gaseous SiH2(OSiH3) (name: dihydrido(siloxo)silicon) was studied in binary-encounter-Bethe (BEB) theory on Hartree-Fock orbitals with an ωB97M-V threshold (remark: not checked against measurements), where its maximum total electron-impact ionization cross section equals 9.11 Å² and its E(σ$_{max}$) for electron-impact ionization equals 68 eV. Within PBE0-D3(BJ)//ωB97X-D3(BJ), dissociative electron ionisation of an isolated Zr(O)H molecule giving neutral ZrH, O⁺ and 2 outgoing electrons (remark: not checked against measurements; a ground state's spin is unsure) is found to have a thermodynamic energy threshold E$_{thr}$ at 0 K of 21.53 eV. Within LAK on r2SCAN geometries, an O atom (bonded to 3 In; 2.03 Å from the defect) at interstitial H (charge +1; as a hydroxyl; nearest metals Ga at 2.5 Å, In at 2.8 Å, In at 2.9 Å, In at 3.0 Å and In at 3.0 Å) in low-density amorphous InGaZnO$_{4}$ (4.75 g/cm³) (remark: such values missed their lab check; a learned potential made the glass; includes a lasting rearrangement of the glass) is found to have an electric quadrupole coupling constant C_Q of the O-17 nucleus of 3.37 MHz. Within transition-state theory on PBE0-D3(BJ)//ωB97M-V, the gas-phase reaction AlCl3 + H2S → AlCl2(SH) + HCl (remark: not checked against measurements; the saddle lies below the separated products; the barrier from the reactants' complex may be much higher) is found to have a lg(k′/s⁻¹) at 200 °C and 100 Pa coreactant partial pressure, pseudo-first-order of 3.1, a lg(k′/s⁻¹) at 300 °C and 100 Pa coreactant partial pressure, pseudo-first-order of 3.3 and a lg(k′/s⁻¹) at 400 °C and 100 Pa coreactant partial pressure, pseudo-first-order of 3.2. C$_\text{i}$ in 4H-SiC (4H polytype, charge -1, spin 1/2, about Cs symmetry, nucleus: C with 4 Si at 1.85 to 1.89 Å, 2.8 Å from the atom with the most spin, mean of 2 alike) was studied in HSE06, where its ¹³C isotropic hyperfine parameter a$_{iso}$ equals 15.2 MHz, its dipolar part of the ¹³C hyperfine interaction, (A∥ − A$_{iso}$)/2 equals 1.95 MHz, its Voronoi atomic spin population ρ equals 0.018 electrons, its PAW-sphere s spin population of the atom equals 0.002 electrons and its atomic p spin population ρ$_{p}$ (PAW sphere) equals 0.009 electrons. gaseous ZnEt(vinyl) (name: ethyl(vinyl)zinc) was studied in ωB97M-V without VV10//ωB97X-D3(BJ), where its μ$_{tot}$ equals 0.27 D. An isolated [001] wire in vacuum, 0.65 nm in diameter, of CuAl$_{2}$ [I4/mcm] (11 atoms per unit cell, composition Al$_{7}$Cu$_{4}$) was studied in RPBE on rescaled r2SCAN geometries (remark: partly reconstructed from the ideal cut), where its Fermi-level DOS per atom equals 0.400 states/(eV atom). hydrogen interstitial (H_i) in amorphous In-Zn oxide with In:Zn = 5:1 (sample #3, 174 atoms) was studied in HSE06 (relaxed in HSE06) (remark: a learned potential made the glass; not checked against measurements; the RPA puts such levels lower in energy), where its charge transition level ε(+1/-1) below the CBM using the lowest-energy site of each charge state (-1 state restricted to the hydride) equals -1.21 eV and its depth of the thermodynamic transition level ε(+1/-1) below the CBM, using the most stable site for each charge equals -0.44 eV. Within r2SCAN on r2SCAN+rVV10 geometries, a surface Hf atom (bonded to 6 O, and to P of the adsorbate; 1.8 Å below the adsorbate-free surface's top heavy atom) beside intact adsorbed PH3 on OH-terminated m-HfO$_{2}$($\bar{1}$11) (terminal OH: 2.3 nm⁻², bridging OH: 2.3 nm⁻²) (areal coverage of 0.76 per square nanometer) is found to have a net Bader charge of the hafnium atom in the ground state of 2.61 e and a final-state partial charge on Hf from Bader analysis, including the charge of the core hole of 2.73 e. Within r2SCAN (VASP), Re solute atom at an Al lattice site, coherent TB on (111), in Al [Fm$\bar{3}$m] is found to have a V$_{rel}$ (far from the fault) of -5.7 Å^3. Within PBE0-D3(BJ)//ωB97X-D3(BJ), the gas-phase ion-pair formation e⁻ + CH2=CMeCOOMe → CH3C(CH2)CO⁺ + OCH3⁻ + e⁻ (parent molecule: methyl methacrylate) (remark: not checked against measurements) is found to have a thermodynamic energy threshold E$_{thr}$ at 0 K of 9.43 eV. MoF$_{3}$* → MoF$_{2}$* + F* on Mo(111) was studied in RPBE//rev-vdW-DF2, where its E$_{a}$ from the adsorbed reactant equals 0.10 eV. Within HSE06 on r2SCAN geometries, an In atom (neighbours O at 2.05, 2.07, 2.12 and 2.26 Å; nearest metal Ga at 3.07 Å; 2.07 Å from the defect) at an O vacancy (charge +1; the missing O was bonded to 4 In; nearest metals In at 1.8 Å, In at 2.1 Å, In at 2.2 Å, In at 2.6 Å and In at 3.6 Å) in amorphous In-Ga-Zn oxide (In:Ga:Zn = 4:1:1) (remark: not checked against measurements; a learned potential made the glass; this method's Ga and In couplings were 30 to 70% too small in two measured radicals; the isotropic part lacks core polarization; this form is never the stable one in HSE06) is found to have an isotropic hyperfine constant A$_{iso}$ of ¹¹⁵In of 663 MHz, a ¹¹⁵In hyperfine coupling tensor principal component (smallest in magnitude) of 623 MHz, a principal ¹¹⁵In hyperfine coupling constant of intermediate magnitude of 625 MHz and an A$_{max}$(¹¹⁵In) (hyperfine principal value of largest magnitude) of 743 MHz. Within LAK on r2SCAN geometries, an In atom (bonded to 6 O; 3.84 Å from the defect) at interstitial H (charge +1; as a hydroxyl; nearest metals Zn at 2.4 Å, In at 2.4 Å, In at 2.7 Å, In at 2.8 Å and In at 3.0 Å) in amorphous mixed oxide of indium, gallium and zinc in the atomic proportions 4:2:3 (remark: such values missed their lab check, which had only other elements; a learned potential made the glass) is found to have a ¹¹⁵In C_Q of -156 MHz. O2 on Se's site in free-standing monolayer PdSe2 (pentagonal) was studied in HSE06 (remark: a hybrid suits the metal reservoir poorly; not checked against measurements), where its E^f[D^0] with O$_{2}$ gas and solid Se as reservoirs equals 0.00 eV. The etch step (*O)2Si(OH)2 + H2O(g) + NH3(g) → (*O)Si(OH)3 + *OH + NH3(g) (H2O breaking the Si-O back bond, with NH3 as the proton's relay; once the site has reacted with 1 H2O) on amorphous SiO$_{2}$ with a surface OH density of 4.1 nm⁻² (initial coordination shell of the reacting Si: 4 O at 1.61, 1.63, 1.63 and 1.63 Å, scissile bond 1.63 Å, supercell area 1.45 nm²) was studied in HSE06-D3(BJ)//r2SCAN+rVV10 with a CCSD(T) cluster correction (remark: r2SCAN+rVV10 missed its lab check on barriers; a higher saddle may lie on the way; one patch of a glass that a learned potential made; one site of one small amorphous model; the surface is metastable, as it has a lower form), where its activation barrier relative to the adsorbed reactants equals 1.30 eV, its E(TS) − E(separated reactants) equals -0.22 eV, its reverse barrier from an intermediate equals 0.50 eV and its effective activation energy E$_{a}$,eff (largest rise from any state to any subsequent state, desorption included) equals 1.39 eV.